{"formula": "orthorhombic BaSb2S4", "sg": "Imm2, no. 44", "xc": "DFT-r2SCAN", "electronic contribution to the dielectric constant from r2SCAN": 12.34}
{"formula": "SrHf2N3", "sg": "P-3m1", "xc": "r2SCAN+rVV10", "calculated bandgap energy [eV]": 0.00}
{"formula": "cubic Sc2CoCu", "sg": "Fm-3m, no. 225", "xc": "r2SCAN+rVV10", "cell volume per atom [Å3/atom]": 16.1}
{"formula": "cubic ScHfRu2", "sg": "Fm-3m, no. 225", "xc": "DFT-r2SCAN", "mass density [g/cm³]": 10.71, "energy above the convex hull of competing phases [meV/atom]": -8, "Fermi-level density of states [per eV per atom]": 0.43}
{"formula": "AuCu3-type MgPd3", "xc": "DFT-r2SCAN", "ΔHf [eV atom⁻¹]": -0.46}
{"formula": "orthorhombic GaTeI", "sg": "Pna21, no. 33", "xc": "rev-vdW-DF2", "net magnetization [μ_B/atom]": 0.00}
{"formula": "vacancy-ordered double perovskite rubidium hexabromopalladate", "sg": "Fm-3m, no. 225", "xc": "r2SCAN+rVV10", "Br EFG Vzz [10²¹ V/m²]": 55.15, "Br quadrupolar asymmetry parameter ηQ": 0.00, "nuclear quadrupole resonance frequency of ⁷⁹Br [MHz]": 205.82, "⁷⁹Br nuclear quadrupole coupling constant [MHz]": 411.63}
{"formula": "rhombohedral YCuOSe", "sg": "R-3m, no. 166", "xc": "DFT (LDA)", "calculated direct gap Eg^dir [eV]": 1.13, "measured": "YCuOSe (P4/nmm): optical gap 2.58 eV (polycrystal, bulk)"}
{"formula": "orthorhombic Ti4Tc", "sg": "Cmcm, no. 63", "xc": "isotropic Eliashberg theory in r2SCAN", "superconducting critical temperature Tc (isotropic Migdal–Eliashberg, r2SCAN) [K]": 4.4}
{"formula": "CaNiCuP2", "sg": "I-4m2", "xc": "DFT-PBEsol", "ρ(300 K) for 8 nm × 8 nm wire [μΩ-cm]": 30.6}
{"formula": "rhombohedral LaZrN2", "sg": "R-3m, no. 166", "xc": "phonons alone in r2SCAN, at 300 K", "r2SCAN electron mean free path at 300 K [nm]": 6.7}
{"formula": "orthorhombic NbW", "sg": "Cmme, no. 67", "xc": "DFT-r2SCAN", "intrinsic resistivity at 300 K [μΩ-cm]": 8.0}
{"formula": "tetragonal KAlMo2O8 (potassium aluminum molybdate)", "sg": "P-4, no. 81", "xc": "DFT-r2SCAN", "ΔHf [eV atom⁻¹]": -2.30}
{"formula": "cubic Cu2NiSn", "sg": "F-43m, no. 216", "xc": "r2SCAN+rVV10", "width of the spectral range with hyperbolic behavior [eV]": 0.00, "CIELAB chroma": 15, "CIE 1976 lightness (L*)": 68, "a* (CIE 1976 L*a*b*)": 7, "b*": -13, "smallest principal plasma frequency ħω_p [eV]": 7.66}
{"formula": "orthorhombic KAuTe", "sg": "Pmma, no. 51", "xc": "DD-RSH-CAM with spin-orbit coupling", "calculated bandgap energy [eV]": 2.67}
{"formula": "monoclinic SnHSI", "sg": "C2/m, no. 12", "xc": "DFT-r2SCAN", "I EFG Vzz [10²¹ V/m²]": 26.23, "I quadrupolar asymmetry parameter ηQ": 0.29, "highest ¹²⁷I NQR frequency [MHz]": 128.8}
{"formula": "orthorhombic Cs2TeSe2", "sg": "Immm, no. 71", "xc": "r2SCAN, of the electrons alone, at long wavelengths", "refr. index": 2.576, "birefringence": 1.321}
{"formula": "LaTeCl", "sg": "P4/nmm", "xc": "r2SCAN+D4", "calculated Kane energy at the minimum direct band gap [eV]": 0.00}
{"formula": "monoclinic CsHI2Cl2", "sg": "C2/m, no. 12", "xc": "DD-r2SCANH with spin-orbit coupling", "Eg^dir − Eg (DD-r2SCANH) [eV]": 0.22}
{"formula": "hexagonal LaH3 (lanthanum trihydride)", "sg": "P63cm, no. 185", "xc": "DFT-r2SCAN", "cell volume per atom [Å3/atom]": 12.2}
{"formula": "BiTaO4", "sg": "Pnna", "xc": "DFT-r2SCAN", "highest Γ-point phonon frequency without LO–TO splitting [1/cm]": 902, "wavenumber of the most intense Raman band in the 700–1400 cm⁻¹ region [1/cm]": 749, "Raman efficiency of the most intense line between 700 and 1400 cm⁻¹ [10⁻⁹ per cm and steradian]": 90.3, "combined scattering efficiency of all Raman peaks from 700 to 1400 cm⁻¹ (longitudinal optical phonons omitted) [10⁻⁹ per cm and steradian]": 96.1, "area of the most intense Raman band in the 700–1400 cm⁻¹ range as a percentage of the full-spectrum area [%]": 2}
{"formula": "triclinic MoO2(OH)", "sg": "P1, no. 1", "xc": "r2SCAN+rVV10", "static dielectric constant κ": 13.3}
{"formula": "elpasolite cesium sodium lanthanum chloride", "sg": "Fm-3m, no. 225", "xc": "DFT (LDA)", "attenuation length at a wavelength of 30.4 nm from time-dependent DFT [nm]": 107.6, "attenuation length at a wavelength of 58.4 nm from time-dependent DFT [nm]": 13.2, "TDDFT reflectance at 30.4 nm [%]": 0.33, "TDDFT reflectance at 58.4 nm [%]": 5.3, "optical penetration depth at 30.4 nm divided by that at 58.4 nm": 8.1}
{"formula": "monoclinic InGa3AsP3", "sg": "Cm, no. 8", "xc": "r2SCAN+rVV10", "heavier-carrier mean m* [m₀]": 0.31}